{"formula": "SnInSrH", "sg": "P3m1", "xc": "r2SCAN meta-GGA", "effective mass of electrons [m_0]": 0.20}